First-principles data

crystal & symmetry & system & functional & remark & result \\
\hline
AlKTe$_{2}$ & C2/c & - & LC-ωPBE & - & calculated smallest direct gap 7.805 eV \\
Cu3VS3Se & R3m & +1.5% uniaxial strain along [11-20] & r²SCAN+SOC & - & energy relative to the unstrained cell 0.834 meV/atom; uniaxial stress, positive in tension 0.894 GPa \\
GaYCaSi & Amm2 & - & DFT (PBEsol) & - & energy of formation -0.66 eV per atom \\
Cu$_{4}$PdSb & F$\bar{4}$3m & 12 GPa & OFR2 & - & volume 12.7 Å³ per atom \\
CdCa$_{2}$H$_{6}$ & Fm$\bar{3}$m & - & RPA@r²SCAN & - & energy of formation -0.15 eV per atom \\
CdPb$_{2}$Se$_{3}$ & P$\bar{3}$m1 & - & PBEsol0 & - & calculated smallest direct gap 1.349 eV \\
Cs2KRbSeS & I212121 & - & DFT (PBEsol) & - & mean electron mass 0.33 electron masses \\
MgHgCd$_{2}$Te$_{4}$ & Pmm2 & - & r²SCAN+D3(BJ)+SOC & - & volume 34.2 Å³ per atom \\
niobium hemicarbide (Nb$_{2}$C) & P4$_{2}$/mnm & - & DFT-LDA & - & volume 13.6 Å³ per atom \\
ZnPdLaCa & Amm2 & - & HSE06 hybrid DFT & doubtful: it includes the strain energy of another functional's geometry & energy of formation -0.58 eV per atom \\
Hg$_{2}$CdS$_{2}$Se & Cmc2$_{1}$ & - & r2SCAN meta-GGA & without LO-TO splitting & top optical phonon 278 cm⁻¹ \\
AuBaSi & P6$_{3}$/mmc & - & DFT (PBEsol) & - & calculated band gap 0.00 eV \\